First-principles data

According to HSE06 + SOC, Rb6AlSb3 [P21/m] has a carrier concentration n = p in the undoped material at 600 K of 6.9e+15 cm⁻³ and a carrier concentration n = p in the undoped material at 900 K of 2.6e+17 cm⁻³.
At the r2SCAN and r2SCAN+rVV10 level, Ag2S3 [Fdd2] (remark: signs depend on the cell's orientation) shows a 13 component of the linear electro-optic tensor r of 1.79 pm/V, a 51 component of the linear electro-optic tensor r of -1.75 pm/V, a 33 component of the linear electro-optic tensor r of 1.54 pm/V, a 23 component of the linear electro-optic tensor r of 1.21 pm/V and a 42 component of the linear electro-optic tensor r of 0.71 pm/V.